monoclinic RuAg<sub>3</sub>Cl<sub>2</sub>F<sub>6</sub> (C2/m, #12), 99Ru Mössbauer spectroscopy; DFT-r2SCAN; ruthenium isomer shift referenced to metallic ruthenium: -0.05 mm/s; quadrupole coupling eQV_zz at the Ru site: -0.35 mm/s; EFG V<sub>zz</sub> (Ru): -4.49 ×10²¹ V/m²; Ru-site field-gradient asymmetry parameter: 0.07
trigonal Ru<sub>2</sub>RhSr<sub>3</sub>O<sub>9</sub> (P-3m1, #164), 99Ru Mössbauer spectroscopy; DFT-r2SCAN; ruthenium isomer shift referenced to metallic ruthenium: -0.23 mm/s; quadrupole coupling eQV_zz at the Ru site: -0.02 mm/s; EFG V<sub>zz</sub> (Ru): -0.22 ×10²¹ V/m²; Ru-site field-gradient asymmetry parameter: 0.00
tetragonal RuPaPH (P4/nmm, #129), 99Ru Mössbauer spectroscopy; DFT-r2SCAN; ruthenium isomer shift referenced to metallic ruthenium: -0.39 mm/s; quadrupole coupling eQV_zz at the Ru site: -0.07 mm/s; EFG V<sub>zz</sub> (Ru): -0.93 ×10²¹ V/m²; Ru-site field-gradient asymmetry parameter: 0.00
tetragonal RuNiVGe (I-4m2, #119), 99Ru Mössbauer spectroscopy; DFT-r2SCAN; ruthenium isomer shift referenced to metallic ruthenium: -0.27 mm/s; quadrupole coupling eQV_zz at the Ru site: -0.02 mm/s; EFG V<sub>zz</sub> (Ru): -0.32 ×10²¹ V/m²; Ru-site field-gradient asymmetry parameter: 0.00
tetragonal RuW<sub>2</sub>V<sub>3</sub> (P4/mmm, #123), 99Ru Mössbauer spectroscopy; DFT-r2SCAN; ruthenium isomer shift referenced to metallic ruthenium: 0.07 mm/s; quadrupole coupling eQV_zz at the Ru site: -0.40 mm/s; EFG V<sub>zz</sub> (Ru): -5.16 ×10²¹ V/m²; Ru-site field-gradient asymmetry parameter: 0.00
cubic RuNi<sub>4</sub>Nb (F-43m, #216), 99Ru Mössbauer spectroscopy; DFT-r2SCAN; ruthenium isomer shift referenced to metallic ruthenium: -0.16 mm/s; quadrupole coupling eQV_zz at the Ru site: 0.00 mm/s
Y2RuAu (Fm-3m), 99Ru Mössbauer spectrum; DFT-r2SCAN; ruthenium isomer shift referenced to metallic ruthenium: -0.01 mm/s; quadrupole coupling eQV_zz at the Ru site: 0.00 mm/s
orthorhombic PtRuNiTa (Pmmm, #47), 99Ru Mössbauer spectroscopy; DFT-r2SCAN; ruthenium isomer shift referenced to metallic ruthenium: -0.15 mm/s; quadrupole coupling eQV_zz at the Ru site: -0.42 mm/s; EFG V<sub>zz</sub> (Ru): -5.37 ×10²¹ V/m²; Ru-site field-gradient asymmetry parameter: 0.92
La3Ru4Sn13 (Pm-3n), 99Ru Mössbauer spectrum; DFT-r2SCAN; ruthenium isomer shift referenced to metallic ruthenium: -0.55 mm/s; quadrupole coupling eQV_zz at the Ru site: 0.20 mm/s; EFG V<sub>zz</sub> (Ru): 2.59 ×10²¹ V/m²; Ru-site field-gradient asymmetry parameter: 0.00
cubic RhRuFeGe (F-43m, #216), 99Ru Mössbauer spectroscopy; DFT-r2SCAN; ruthenium isomer shift referenced to metallic ruthenium: -0.55 mm/s; quadrupole coupling eQV_zz at the Ru site: 0.00 mm/s
tetragonal RuFeCaSi<sub>2</sub> (I-4m2, #119), 99Ru Mössbauer spectroscopy; DFT-r2SCAN; ruthenium isomer shift referenced to metallic ruthenium: -0.25 mm/s; quadrupole coupling eQV_zz at the Ru site: 0.04 mm/s; EFG V<sub>zz</sub> (Ru): 0.52 ×10²¹ V/m²; Ru-site field-gradient asymmetry parameter: 0.00